When Al3 N9 O1 Si5 [Pbcm, orthorhombic] is calculated with DFT (PBEsol), the formation energy from the elements is -1.2 eV atom⁻¹.

We ran LDA+U on H4CuO2Cl2 [Pmna] (at 2.5 GPa) and found that its hole conductivity effective mass (directional harmonic mean) is 1.011 m_e and its maximum site-projected spin moment is 0.626 Bohr magnetons.